W3Si4 (I4/mmm), (001) facet, Si-terminated, with W beneath by r²SCAN → work function 4.5 eV
TbIrSi3 (I4mm), (001) surface, ending in Tb over Si by r²SCAN → work function 3.4 eV
Rb2GeS3 (C2/m), S vacancy (VS), Wyckoff position 4i (0.39, 0, 0.59) by r2SCAN+rVV10 with HSE06 band edges (remark: further charges may be stable) → zero phonon line (electron capture at charge +1) 2.41 eV, relaxation energy (electron capture at charge +1) 1.02 eV, mean phonon energy (electron capture at charge +1) 33 meV, lower bound on the Huang Rhys factor (electron capture at charge +1) 31.2, classical barrier to nonradiative capture (electron capture at charge +1) 0.48 eV, emission peak if radiative (electron capture at charge +1) 1.40 eV
stannite SnBeCu2S4, Cu-site Sm, in the growth environment that most promotes this defect by r2SCAN with HSE06 band edges (remark: further charges may be stable) → formation energy with Fermi level at valence band top (charge +2) 1.78 eV, formation energy with Fermi level at valence band top (charge 0) 3.12 eV